Simulation summary

[DFT (PBEsol)] monoclinic CsAgCdO2 (space group C2/m, No. 12) (remark: doubtful): one-third of the trace of the high-frequency dielectric tensor = 5.112, polarization-averaged long-wavelength refractive index = 2.261
[AM05] rhombohedral YTlSe2 (space group R-3m, No. 166): one-third of the trace of the high-frequency dielectric tensor = 8.153, polarization-averaged long-wavelength refractive index = 2.855, birefringence n∥ − n⊥ relative to the optic axis = 0.126
[DFT (PBEsol)] rhombohedral ordered Zn0.5Mg0.5Se0.25Te0.75 (space group R3m, No. 160), constrained to the Cd2Mg2SeTe3 lattice (remark: doubtful): one-third of the trace of the high-frequency dielectric tensor = 7.158, polarization-averaged long-wavelength refractive index = 2.675
[N12] SrAg2Se2 (space group P-3m1) (remark: doubtful): one-third of the trace of the high-frequency dielectric tensor = 9.319, polarization-averaged long-wavelength refractive index = 3.053
[DFT (LDA)] cubic NaIn2GaF6 (space group Fm-3m, No. 225): one-third of the trace of the high-frequency dielectric tensor = 3.600, polarization-averaged long-wavelength refractive index = 1.897, birefringence n∥ − n⊥ relative to the optic axis = 0.000
[EV93] trigonal ordered Ba0.5Sr0.5In2O4 (space group P-31m, No. 162): one-third of the trace of the high-frequency dielectric tensor = 3.726, polarization-averaged long-wavelength refractive index = 1.930
[EV93] thortveitite (Sc2Si2O7) (space group C2/m, No. 12): one-third of the trace of the high-frequency dielectric tensor = 3.448, polarization-averaged long-wavelength refractive index = 1.857; vs experiment: refractive index 1.785 (at 589 nm, middle principal value)
[DFT (PBEsol)] monoclinic ordered CuBS0.5TeSe0.5 (space group C2, No. 5) (remark: doubtful): one-third of the trace of the high-frequency dielectric tensor = 11.22, polarization-averaged long-wavelength refractive index = 3.350
[DFT (PBEsol)] BaCa4Te5 (space group C2/m): one-third of the trace of the high-frequency dielectric tensor = 6.818, polarization-averaged long-wavelength refractive index = 2.611
[DFT (PBEsol)] tetragonal ordered Mg0.5Hg0.25Zn0.25Te (space group P-4m2, No. 115) (remark: doubtful): one-third of the trace of the high-frequency dielectric tensor = 8.168, κl,avg (300 K) = 1.811 W/(m·K), κL (⊥ c, 300 K) = 2.234 W/(m·K), c-axis lattice thermal conductivity at 300 K = 0.963 W/(m·K), direction-averaged lattice contribution to the thermal conductivity at 300 K with every element isotopically pure = 1.844 W/(m·K), polarization-averaged long-wavelength refractive index = 2.858
[EV93] cubic K2TeI6 (space group Fm-3m, No. 225): one-third of the trace of the high-frequency dielectric tensor = 4.859, polarization-averaged long-wavelength refractive index = 2.204, birefringence n∥ − n⊥ relative to the optic axis = 0.000
[DFT (r2SCAN)] monoclinic Li2LaBiSe3S (space group Pm, No. 6): one-third of the trace of the high-frequency dielectric tensor = 7.478, polarization-averaged long-wavelength refractive index = 2.735
[DFT (PBEsol)] triclinic Bi2In2SO5 (space group P1, No. 1): one-third of the trace of the high-frequency dielectric tensor = 7.073, polarization-averaged long-wavelength refractive index = 2.659
[DFT (PBEsol)] Al4PAs2Sb (space group R3m) (remark: doubtful): one-third of the trace of the high-frequency dielectric tensor = 9.944, polarization-averaged long-wavelength refractive index = 3.153
[DFT (r2SCAN)] FrTl2NbS4 (space group I-42m): one-third of the trace of the high-frequency dielectric tensor = 5.042, polarization-averaged long-wavelength refractive index = 2.245, birefringence n∥ − n⊥ relative to the optic axis = -0.327
[r2SCAN+D3(BJ)] Zn2GeO4 (space group Cmc21): one-third of the trace of the high-frequency dielectric tensor = 4.377, polarization-averaged long-wavelength refractive index = 2.092; vs experiment: Zn2GeO4 (hexagonal, R-3): refractive index 1.769 (at 589 nm, in the basal plane)